DFT results

Compound  Space group  System  Method  Remark  Result
monoclinic HfO2  P21/c  F atom occupying an O lattice site complexed with a Lu atom occupying a Hf lattice site, O sublattice position coordinated by 3 Hf atoms, mean separation 2.08 Å, total spin magnetization 0 μB (charge state 0), 1 μB (charge state -1)  r²SCAN  depends on the cell's size; one charge would lose its carrier to a band; from an extrapolated curve; such values missed their lab check  E_rel (q = -1, from the q = 0 geometry) 0.39 eV; Huang-Rhys parameter for charge state -1, from the relaxed geometry of charge state 0 8.1
adsorbate-free Pt (111) facet  -  Ti atom (in C6H18N3Ti; bonded to 3 N, and to 3 Pt of the surface) of the adsorbed product of the step Ti(NMe2)4 → Ti(NMe2)3* + NMe2*, adsorption density 0.94 nm⁻²  r2SCAN on r2SCAN+rVV10 geometries  the program warned about the relaxation's electronic state; the product may have lower forms  Ti Bader charge (ground state) 1.88 e; Bader charge on Ti in the core-hole state, including the charge of the hole 1.52 e; ΔN_Bader of the adsorbate (core-hole state minus ground state, overestimates charge transfer) 1.13